We ran r2SCAN+rVV10 on one Co atom on suspended single-layer 1T-ZrS2 with a closest-spaced pair of V_S, one per face (remark: not checked against measurements; the empty opening is metastable) and found that its barrier to pass through the sheet from where it lands is 1.67 eV. When one Re atom on free-standing monolayer 1H-TaS2 with one S vacancy in the upper face is calculated with rev-vdW-DF2 (remark: not checked against measurements), the barrier to pass through the sheet from where it lands (from above) is 2.17 eV and the barrier to pass through the sheet from where it lands (from below) is 2.28 eV. We ran rev-vdW-DF2 on r2SCAN+rVV10 geometries on Sc adatom on freestanding h-BN monolayer with a one-ring, six-atom pore, 6 rim atoms each bonded to one H (remark: not checked against measurements) and found that its barrier to pass through the sheet from where it lands is 0.51 eV. When Ru single atom + 2 V_S2 (adjacent columns) in free-standing 1H-WS2 monolayer is calculated with HSE06+rVV10 on r2SCAN+rVV10 geometries (remark: not checked against measurements; assumes that the spin changes freely; leaving the opening costs more), the barrier to pass through the sheet from where it lands is 2.04 eV. When single Mn atom on freestanding pristine monolayer 1H-MoSe2 is calculated with HSE06+rVV10 on r2SCAN+rVV10 geometries (remark: not checked against measurements; assumes that the spin changes freely), the barrier to pass through the sheet from where it lands is 1.53 eV. When single In atom on suspended graphene with a hexavacancy (one C6 ring missing) whose 6 rim atoms are each saturated with one F is calculated with HSE06+rVV10 on r2SCAN+rVV10 geometries (remark: not checked against measurements; may not be converged; a trap on the path costs more to leave), the barrier to pass through the sheet from where it lands is 0.73 eV. We ran rev-vdW-DF2 on r2SCAN+rVV10 geometries on one Bi atom on free-standing pristine monolayer 1T-PtSe2 (remark: not checked against measurements) and found that its barrier to pass through the sheet from where it lands is 2.42 eV. We ran HSE06+rVV10 on r2SCAN+rVV10 geometries on one Pb atom on free-standing monolayer 1H-WS2 with one S vacancy in the upper face (remark: not checked against measurements; assumes that the spin changes freely) and found that its barrier to pass through the sheet from where it lands (from above) is 8.66 eV and its barrier to pass through the sheet from where it lands (from below) is 6.60 eV. We ran HSE06+rVV10 on r2SCAN+rVV10 geometries on lone ruthenium atom on a free-standing one-layer InSe membrane with one missing Se atom in the top face (remark: not checked against measurements; a trap on the path costs more to leave; from below, a trap on the path costs more to leave; assumes that the spin changes freely; leaving the opening costs more) and found that its barrier to pass through the sheet from where it lands (from above) is 1.80 eV and its barrier to pass through the sheet from where it lands (from below) is 0.02 eV. When one K atom on suspended single-layer 1H-MoS2 containing one Mo vacancy is calculated with rev-vdW-DF2 on r2SCAN+rVV10 geometries (remark: not checked against measurements), the barrier to pass through the sheet from where it lands is 2.62 eV. We ran RPBE on r2SCAN+rVV10 geometries on one gallium atom on an unsupported, defect-free monolayer of 1T-TiS2 (remark: not checked against measurements) and found that its barrier to pass through the sheet from where it lands is 3.22 eV. When individual Sb atom on a free-standing 1H-WSe2 monolayer in which O occupies one Se site of the upper Se plane is calculated with rev-vdW-DF2 on r2SCAN+rVV10 geometries (remark: not checked against measurements; assumes that the spin changes freely), the barrier to pass through the sheet from where it lands (from above) is 5.04 eV and the barrier to pass through the sheet from where it lands (from below) is 4.90 eV.